Calculated properties

| Formula | Symmetry | Case | Functional | Remark | Result |
|---|---|---|---|---|---|
| orthorhombic zinc silicon nitride | - | +1% (001) biaxial strain | r2SCAN meta-GGA | - | hole conductivity effective mass (directional harmonic mean) 1.112 m_e; ΔE vs. the undeformed cell 2.933 meV atom⁻¹; mean in-plane stress (negative in compression) 4.679 GPa |
| Zr2TiSiO8 | Cmmm | - | SevenNet-l3i5 (machine-learned potential) | without LO-TO splitting | highest Γ-point phonon frequency 769 cm-1 |